Simulation summary

Task: estimate the DD-PBE0 on HSE06 geometries result for Zr on Si's site next to interstitial O in α-quartz SiO2 (space group P3221) (charge +2, spin 1, about C1 symmetry, nucleus: Zr with 5 O at 1.89 to 2.36 Å, part of the defect, 3.45 Å from the atom with the most spin) (remark: the isotropic part lacks core polarization).
Answer: axial hyperfine parameter b of ⁹¹Zr (defined by A∥ = a + 2b) -0.14 MHz

Q: What does PBEsol + transition-state theory with r²SCAN vibrations give for Si_Ru–V_Ru defect complex in Ru2Si (space group Pnma) (remark: the same calculation in r2SCAN missed its lab check on diffusion in compounds; a lower path may exist)?
A: The lg D of the migrating defect in the [010] direction (b axis), D in cm² s⁻¹, 300 °C is -16.0.

Q: What does HSE06 ΔSCF on r²SCAN geometries give for amorphous In-Ga mixed oxide with a molar In-to-Ga ratio of 1:5 (non-defective cell, melt-quench realization 2) (remark: such values missed their lab check; a learned potential made the glass)?
A: The change in the site-averaged binding-energy spacing ΔEB(O 1s − In 3d) on going from crystalline In2O3 to the sample is 0.26 eV and the change in the average O 1s − Ga 2p binding energy difference relative to crystalline β-Ga2O3 is -0.15 eV.

Task: estimate the ωB97M-V//ωB97X-D3(BJ) result for the gas-phase dissociation SiHMeCl⁻ → SiHCl + CH3⁻ (remark: not checked against measurements).
Answer: dissociation energy D_0 4.01 eV